Simulation summary

formula	symmetry	case	theory	remark	result
CuGa2AsTe2	-	(100) film, about 10 Å thick (on the ordered crystal's own axes), with Bi for the outermost As	DFT-PBEsol	-	mean nearest-neighbour distance 2.511 angstrom; vertical distance between the top and bottom atoms 9.247 angstrom; substituent–host nearest-neighbor distance in the film 2.640 angstrom
YTlSeTe(11-20)	#187	film thickness 4.2 Å	DFT-HSE06	-	mean nearest-neighbour distance 2.940 angstrom; geometric slab thickness excluding atomic radii 2.777 angstrom; minimum interatomic distance 2.714 angstrom
Sc4FeZn3(1 1 0)	#123	film thickness 4.5 Å	DFT-PBEsol	-	mean nearest-neighbour distance 2.593 angstrom; geometric slab thickness excluding atomic radii 2.919 angstrom; minimum interatomic distance 2.270 angstrom
Sn2Te5(0 1 0)	#12	film thickness 4.3 Å	DFT-r2SCAN	-	mean nearest-neighbour distance 2.777 angstrom; geometric slab thickness excluding atomic radii 2.658 angstrom; minimum interatomic distance 2.740 angstrom
CdAt2	#164	2D form, thickness of 2 layers	HSE06+D3	-	mean nearest-neighbour distance 3.087 angstrom; vertical distance between the top and bottom atoms 10.81 angstrom; average spacing between adjacent layers 7.248 angstrom
SrSn2Te3(0 1 0)	#12	film thickness 6.8 Å	DFT-r2SCAN	-	mean nearest-neighbour distance 3.173 angstrom; geometric slab thickness excluding atomic radii 4.837 angstrom; minimum interatomic distance 3.089 angstrom
Hf4VN4(1 1 0)	#87	film thickness 4.9 Å	DFT-r2SCAN	-	mean nearest-neighbour distance 2.050 angstrom; geometric slab thickness excluding atomic radii 3.659 angstrom; minimum interatomic distance 2.037 angstrom
Co3PtNi2	-	(100) slab, ca. 11 Å thick, in the ordered crystal's own setting, outermost Ni sites occupied by Cu	DFT-PBEsol	-	mean nearest-neighbour distance 2.424 angstrom; vertical distance between the top and bottom atoms 10.02 angstrom; substituent–host nearest-neighbor distance in the film 2.424 angstrom
CaMnSb2	P4/nmm	(101) surface, 4.0 Å film	DFT-PBEsol	not the ground state	mean nearest-neighbour distance 2.786 angstrom; geometric slab thickness excluding atomic radii 3.488 angstrom; minimum interatomic distance 2.564 angstrom
InGa4P5	R3m	(11-20) surface, 5.9 Å film	DFT-HSE06	-	mean nearest-neighbour distance 2.359 angstrom; geometric slab thickness excluding atomic radii 4.655 angstrom; minimum interatomic distance 2.321 angstrom
AgSnSb	F-43m	(110) surface, 11.9 Å film	DFT-r2SCAN	-	mean nearest-neighbour distance 2.835 angstrom; geometric slab thickness excluding atomic radii 9.606 angstrom; minimum interatomic distance 2.789 angstrom
V3Mo2Ru(1 1 0)	#123	film thickness 8.5 Å	DFT-r2SCAN	-	mean nearest-neighbour distance 2.542 angstrom; geometric slab thickness excluding atomic radii 6.452 angstrom; minimum interatomic distance 2.446 angstrom
Ga5P3As2	Imm2	(100) surface, 5.9 Å film	DFT-HSE06	-	mean nearest-neighbour distance 2.363 angstrom; geometric slab thickness excluding atomic radii 4.498 angstrom; minimum interatomic distance 2.326 angstrom
La3Bi2Te	Immm	(001) surface, 13.8 Å film	DFT-r2SCAN	-	mean nearest-neighbour distance 3.258 angstrom; geometric slab thickness excluding atomic radii 11.89 angstrom; minimum interatomic distance 3.175 angstrom
Nb4GaSb2	I4/mcm	(101) surface, 6.7 Å film	DFT-r2SCAN	-	mean nearest-neighbour distance 2.677 angstrom; geometric slab thickness excluding atomic radii 5.622 angstrom; minimum interatomic distance 2.605 angstrom
RhCo2Al3(1 1 0)	#123	film thickness 8.2 Å	DFT-PBEsol	-	mean nearest-neighbour distance 2.434 angstrom; geometric slab thickness excluding atomic radii 6.303 angstrom; minimum interatomic distance 2.373 angstrom